First-principles data

Calculations on cubic AsAuCaSr in F-43m with r²SCAN+rVV10 yield a highest phonon frequency ω_max of 209 1/cm, a highest zone-center longitudinal optical phonon frequency of 183 1/cm, a centroid of the phonon DOS of 106 1/cm, a first-moment Debye temperature of 203 K, a largest gap in the vibrational density of states (VDOS) of 17 1/cm and a vibrational energy at 0 K of 19.7 meV per atom.
With r²SCAN + SOC, we obtain for p-type transport in tetragonal Cu2MgSe4Ti in I-42m (remark: The undoped crystal's own electrons and holes change the coefficient by 10 μV/K or more up to 10¹⁸ per cm³ at 600 K and up to 10¹⁹ at 900 K, and the second set's often at heavier doping and lower temperature too. Those values hang on the gap, and on giving electrons and holes the same relaxation time. r2SCAN usually makes a gap too narrow. HSE06 gives these bands a gap of 1.71 eV) a highest power factor normalised by the relaxation time at 300 K of 23 ×10¹⁰ W/(m K² s), a highest power factor normalised by the relaxation time at 600 K of 45 ×10¹⁰ W/(m K² s) and a highest power factor normalised by the relaxation time at 900 K of 53 ×10¹⁰ W/(m K² s).
Calculations on monoclinic SeTe2Zn3 in Cc with r²SCAN+rVV10 (remark: without LO-TO splitting) yield a highest phonon wavenumber at q = 0 (without LO–TO splitting) of 212 1/cm.
With HSE06 + SOC, we obtain for monoclinic Bi3SbSe6 in P21/m an intrinsic carrier density at 600 K of 3.1e+16 cm^-3 and an intrinsic carrier density at 900 K of 9.8e+17 cm^-3.
Calculations on monoclinic Ag2AlCuO4 in P2/m with r²SCAN and HSE06 yield a frequency of the strongest IR mode of 493 1/cm, an IIR of the strongest band of 1378 km/mol, a total infrared absorption intensity of 4099 km/mol and a maximum polar-mode LO frequency ωLO of 644 1/cm.
Calculations on tetragonal Cu2LaO4 in I41/a with r2SCAN yield a cv at 298 K of 0.421 kJ/(kg K).
Calculations on r-BN in R3m with r²SCAN+rVV10 and r²SCAN yield an effective e33 along the optimum direction of 0.37 C m⁻², a maximum longitudinal piezoelectric strain coefficient of 3.4 pC/N, a maximum shear piezoelectric coefficient d of 3.2 pC/N, a hydrostatic d coefficient magnitude of 3.3 pC/N, a maximum longitudinal piezoelectric voltage coefficient g33* of 119 mV m/N and a square of the maximum thickness-mode electromechanical coupling factor of 1.5 %.
With r²SCAN+rVV10, we obtain for orthorhombic Ba2InS5Ti in Cmc21 a root-mean-square displacement of Ba along one axis at 298 K of 0.100 angstrom, a root-mean-square displacement of In along one axis at 298 K of 0.105 angstrom, a root-mean-square displacement of Ti along one axis at 298 K of 0.096 angstrom and a root-mean-square displacement of S along one axis at 298 K of 0.104 angstrom.